Calculated properties

* Hg<sub>3</sub>SSe<sub>2</sub> (P3m1), at 8 GPa: PET-OMat-S (machine-learned potential) mean atomic volume 25.9 Å3/atom
* FeNi<sub>5</sub> (Cmmm): r²SCAN+rVV10 mean atomic volume 10.6 Å3/atom